r²SCAN+U gives In2VO5 (space group #63) a Néel temperature TN of 7.2 K, a T_MFA of 9.7 K, a paramagnetic Curie temperature θp of 3.2 K, a magnon energy bandwidth of 7.2 meV, a maximum spin wave speed c_max of 1.6 km/s and a lowest magnon propagation speed of 1.1 km/s.